| compound | symmetry | system | functional | result |
|---|---|---|---|---|
| HgMg5O6 | C2/m | - | PBEsol | formation energy -2.27 eV/atom |
| AgCs4I3 | Cmmm | at p = 4 GPa | HSE06 | calculated smallest direct gap 2.083 eV |
| Al7Ag | Fm-3m | - | r²SCAN | volume 16.1 Å³/atom |
| PbBa2SrTeSe3 | Pm | - | r²SCAN | volume 35.1 Å³/atom |